Simulation summary

Q: What does r2SCAN+rVV10 give for a wurtzite-phase Al0.67Sc0.33N(0001) layer between two platinum (111) contacts held at the same potential (8 cation planes thick, ordered alloy with zigzag chains of the rarer cation, fcc Pt strained to fit the film, abrupt single-domain model, with 1/3 H added for each outermost cation at its top interface, polarized toward the top interface, planes counted from the interface that the polarization points away from) (remark: not checked against measurements)?
A: The average Bader charge of the cations in cation plane 1 is 2.23 e, the average Bader charge of the cations in cation plane 2 is 2.23 e, the average Bader charge of the cations in cation plane 3 is 2.22 e, the average Bader charge of the cations in cation plane 4 is 2.23 e, the average Bader charge of the cations in cation plane 5 is 2.23 e and the average Bader charge of the cations in cation plane 6 is 2.23 e.

Task: estimate the r2SCAN+rVV10 result for a short-circuited TiN(111)/Hf0.5Zr0.5O2(001)/TiN(111) capacitor with a polar Pca2_1 film and Ti-terminated electrodes (10 cation planes thick, ordered alloy, rock-salt TiN strained to fit the film, abrupt single-domain model, polarization counted from cubic fluorite, planes counted from the interface that the polarization points away from) (remark: not checked against measurements; the film became distorted at an interface).
Answer: average Bader charge of the cations in cation plane 1 2.19 e, average Bader charge of the cations in cation plane 2 2.67 e, average Bader charge of the cations in cation plane 3 2.67 e, average Bader charge of the cations in cation plane 4 2.67 e, average Bader charge of the cations in cation plane 5 2.67 e and average Bader charge of the cations in cation plane 6 2.67 e

Q: What does r2SCAN+rVV10 give for a shorted metal-ferroelectric-metal structure of Pca2_1 Hf0.5Zr0.5O2(001) with W(110) as top and bottom electrodes (8 cation planes thick, ordered alloy, at +1% biaxial strain, bcc W strained to fit the film, abrupt single-domain model, polarization counted from cubic fluorite, planes counted from the interface that the polarization points away from) (remark: not checked against measurements)?
A: The average Bader charge of the cations in cation plane 1 is 2.44 e, the average Bader charge of the cations in cation plane 2 is 2.67 e, the average Bader charge of the cations in cation plane 3 is 2.67 e, the average Bader charge of the cations in cation plane 4 is 2.67 e, the average Bader charge of the cations in cation plane 5 is 2.67 e and the average Bader charge of the cations in cation plane 6 is 2.67 e.

Q: What does r2SCAN+rVV10 give for a shorted metal-ferroelectric-metal structure of Pca2_1 Hf0.5Zr0.5O2(111) with Co(0001) as top and bottom electrodes (6 cation planes thick, ordered alloy, hcp Co strained to fit the film, abrupt single-domain model, polarization counted from cubic fluorite, planes counted from the interface that the polarization points away from) (remark: not checked against measurements)?
A: The average Bader charge of the cations in cation plane 1 is 2.57 e, the average Bader charge of the cations in cation plane 2 is 2.67 e, the average Bader charge of the cations in cation plane 3 is 2.67 e, the average Bader charge of the cations in cation plane 4 is 2.67 e, the average Bader charge of the cations in cation plane 5 is 2.67 e and the average Bader charge of the cations in cation plane 6 is 2.52 e.

Q: What does r2SCAN+rVV10 give for the TiN/Ga0.67Sc0.33N/TiN stack in short circuit ((0001)-oriented wurtzite film, N-terminated (111) electrodes) (monodomain layer 8 cation planes thick, lower-fraction cation ordered into zigzag chains, abrupt junctions, B1-phase TiN strained to be commensurate with the layer, plane index rising toward the interface P points to) (remark: not checked against measurements)?
A: The average Bader charge of the cations in cation plane 1 is 1.70 e, the average Bader charge of the cations in cation plane 2 is 1.71 e, the average Bader charge of the cations in cation plane 3 is 1.70 e, the average Bader charge of the cations in cation plane 4 is 1.70 e, the average Bader charge of the cations in cation plane 5 is 1.70 e and the average Bader charge of the cations in cation plane 6 is 1.70 e.

Q: What does r2SCAN+rVV10 give for a tetragonal PbTiO3(001) thin film (space group P4mm) with platinum (001) top and bottom electrodes shorted together (25 cation planes thick, ending in TiO2, fcc Pt strained to fit the film, abrupt single-domain model, planes counted from the interface that the polarization points away from) (remark: not checked against measurements)?
A: The average Bader charge of the cations in cation plane 1 is 2.23 e, the average Bader charge of the cations in cation plane 2 is 1.43 e, the average Bader charge of the cations in cation plane 3 is 2.29 e, the average Bader charge of the cations in cation plane 4 is 1.43 e, the average Bader charge of the cations in cation plane 5 is 2.29 e and the average Bader charge of the cations in cation plane 6 is 1.43 e.

Task: estimate the r2SCAN+rVV10 result for a wurtzite-phase GaN(0001) layer between two platinum (111) contacts held at the same potential (film: 8 cation layers, single domain, electrodes: FCC Pt strained to film, interfaces: abrupt, layer numbering: ascending in the direction of P) (remark: not checked against measurements).
Answer: average Bader charge of the cations in cation plane 1 1.62 e, average Bader charge of the cations in cation plane 2 1.62 e, average Bader charge of the cations in cation plane 3 1.62 e, average Bader charge of the cations in cation plane 4 1.62 e, average Bader charge of the cations in cation plane 5 1.62 e and average Bader charge of the cations in cation plane 6 1.62 e

Task: estimate the r2SCAN+rVV10 result for the NbN/Ga0.67Sc0.33N/NbN stack in short circuit ((0001)-oriented wurtzite film, N-terminated (111) electrodes) (monodomain layer 8 cation planes thick, lower-fraction cation ordered into zigzag chains, abrupt junctions, B1-phase NbN strained to be commensurate with the layer, plane index rising toward the interface P points to) (remark: not checked against measurements; the electrode is strained by up to 6.2%; an electrode reconstructed).
Answer: average Bader charge of the cations in cation plane 1 1.72 e, average Bader charge of the cations in cation plane 2 1.71 e, average Bader charge of the cations in cation plane 3 1.70 e, average Bader charge of the cations in cation plane 4 1.70 e, average Bader charge of the cations in cation plane 5 1.70 e and average Bader charge of the cations in cation plane 6 1.70 e

Task: estimate the r2SCAN+rVV10 result for a shorted metal-ferroelectric-metal structure of Pca2_1 Hf0.5Zr0.5O2(001) with Mo(110) as top and bottom electrodes (8 cation planes thick, ordered alloy, bcc Mo strained to fit the film, abrupt single-domain model, polarization counted from cubic fluorite, polarized from bottom to top, with one O moved from the film's outermost layer into the electrode at the top interface, one per 79 Å², neutral cell, planes counted from the interface that the polarization points away from) (remark: not checked against measurements).
Answer: average Bader charge of the cations in cation plane 1 2.45 e, average Bader charge of the cations in cation plane 2 2.67 e, average Bader charge of the cations in cation plane 3 2.67 e, average Bader charge of the cations in cation plane 4 2.67 e, average Bader charge of the cations in cation plane 5 2.67 e and average Bader charge of the cations in cation plane 6 2.67 e

Q: What does r2SCAN+rVV10 give for a shorted capacitor of polar (Pca21) ZrO2 (001) between O-ended IrO2(100) electrodes (8 cation planes thick, rutile IrO2 strained to fit the film, single domain, polarization counted from cubic fluorite, polarity named as it started, planes counted from the interface that the polarization points away from) (remark: not checked against measurements; the film didn't stay uniform, so its phase and any polarization are only the starting ones; an electrode reconstructed; an interface reacted)?
A: The average Bader charge of the cations in cation plane 1 is 2.65 e, the average Bader charge of the cations in cation plane 2 is 2.68 e, the average Bader charge of the cations in cation plane 3 is 2.68 e, the average Bader charge of the cations in cation plane 4 is 2.68 e, the average Bader charge of the cations in cation plane 5 is 2.68 e and the average Bader charge of the cations in cation plane 6 is 2.68 e.

Task: estimate the r2SCAN+rVV10 result for the ZrN/Al0.67Sc0.33N/ZrN stack in short circuit ((0001)-oriented wurtzite film, N-terminated (111) electrodes) (monodomain layer 8 cation planes thick, lower-fraction cation ordered into zigzag chains, abrupt junctions, B1-phase ZrN strained to be commensurate with the layer, plane index rising toward the interface P points to) (remark: not checked against measurements; an electrode reconstructed).
Answer: average Bader charge of the cations in cation plane 1 2.23 e, average Bader charge of the cations in cation plane 2 2.24 e, average Bader charge of the cations in cation plane 3 2.23 e, average Bader charge of the cations in cation plane 4 2.23 e, average Bader charge of the cations in cation plane 5 2.23 e and average Bader charge of the cations in cation plane 6 2.23 e

Q: What does r2SCAN+rVV10 give for the TiN/Al0.67Sc0.33N/TiN stack in short circuit ((0001)-oriented wurtzite film, Ti-terminated (111) electrodes) (monodomain layer 8 cation planes thick, lower-fraction cation ordered into zigzag chains, abrupt junctions, B1-phase TiN strained to be commensurate with the layer, plane index rising toward the interface P points to) (remark: not checked against measurements; the electrode is strained by up to 5.6%)?
A: The average Bader charge of the cations in cation plane 1 is 2.15 e, the average Bader charge of the cations in cation plane 2 is 2.23 e, the average Bader charge of the cations in cation plane 3 is 2.23 e, the average Bader charge of the cations in cation plane 4 is 2.23 e, the average Bader charge of the cations in cation plane 5 is 2.23 e and the average Bader charge of the cations in cation plane 6 is 2.23 e.

Task: estimate the r2SCAN+rVV10 result for a wurtzite-phase Zn0.67Mg0.33O(0001) layer between two iridium (111) contacts held at the same potential (fcc iridium constrained to the film's in-plane cell, ordered alloy 8 cationic layers thick with minority cations along zigzag chains, one domain, sharp interfaces, polarization directed away from the electrode next to the first layer) (remark: not checked against measurements).
Answer: average Bader charge of the cations in cation plane 1 1.40 e, average Bader charge of the cations in cation plane 2 1.41 e, average Bader charge of the cations in cation plane 3 1.41 e, average Bader charge of the cations in cation plane 4 1.41 e, average Bader charge of the cations in cation plane 5 1.41 e and average Bader charge of the cations in cation plane 6 1.41 e

Q: What does r2SCAN+rVV10 give for a short-circuited ZrB2(0001)/ZrO2(001)/ZrB2(0001) capacitor with a polar Pca2_1 film and B-terminated electrodes (AlB2-structure ZrB2 strained onto a film of 8 cation planes, atomically abrupt contacts, single-domain state, zero of polarization at cubic fluorite, plane numbering follows the polarization direction) (remark: not checked against measurements)?
A: The average Bader charge of the cations in cation plane 1 is 2.54 e, the average Bader charge of the cations in cation plane 2 is 2.68 e, the average Bader charge of the cations in cation plane 3 is 2.68 e, the average Bader charge of the cations in cation plane 4 is 2.68 e, the average Bader charge of the cations in cation plane 5 is 2.68 e and the average Bader charge of the cations in cation plane 6 is 2.68 e.

Q: What does r2SCAN+rVV10 give for a short-circuited capacitor of tetragonal P4mm BaTiO3(001) with VN(001) electrodes (17 cation planes thick, ending in TiO2, rock-salt VN strained to fit the film, abrupt single-domain model, planes counted from the interface that the polarization points away from) (remark: not checked against measurements)?
A: The average Bader charge of the cations in cation plane 1 is 2.23 e, the average Bader charge of the cations in cation plane 2 is 1.57 e, the average Bader charge of the cations in cation plane 3 is 2.29 e, the average Bader charge of the cations in cation plane 4 is 1.56 e, the average Bader charge of the cations in cation plane 5 is 2.29 e and the average Bader charge of the cations in cation plane 6 is 1.56 e.

Task: estimate the r2SCAN+rVV10 result for a shorted capacitor of polar (Pca21) Hf0.5Zr0.5O2 (111) between Rh(111) electrodes (6 cation planes thick, ordered alloy, fcc Rh strained to fit the film, abrupt single-domain model, polarization counted from cubic fluorite, polarized from bottom to top, with one O vacancy just under cation plane 6 from the bottom (by its place in the cubic fluorite), on a site that is threefold in the bulk, one per 45 Å², neutral cell, planes counted from the interface that the polarization points away from) (remark: not checked against measurements).
Answer: average Bader charge of the cations in cation plane 1 2.59 e, average Bader charge of the cations in cation plane 2 2.67 e, average Bader charge of the cations in cation plane 3 2.67 e, average Bader charge of the cations in cation plane 4 2.67 e, average Bader charge of the cations in cation plane 5 2.66 e and average Bader charge of the cations in cation plane 6 2.44 e